Calculated properties

Crystal & Symmetry & Theory & Elastic constant C13 [GPa] & Elastic constant C33 [GPa] & Elastic constant C44 [GPa] & Poisson's ratio (Hill average) & Longitudinal speed of sound in a polycrystal [km/s] & Transverse speed of sound in a polycrystal [km/s] \\
\hline
ordered Sr0.25Ca0.75S & P4/mmm & LDA & 22.51 & 150.7 & 31.89 & 0.233 & 6.289 & 3.710 \\